DFT results

Q: What does r²SCAN+D3(BJ) give for monoclinic Al5AgIrY (C2/m) (uniaxially strained by +1% along [010])?
A: The DOS near EF (about ±0.4 eV) is 0.308 states/eV per atom, the strain energy per atom is 0.741 meV per atom and the uniaxial stress σ (positive in tension) is 1.228 GPa.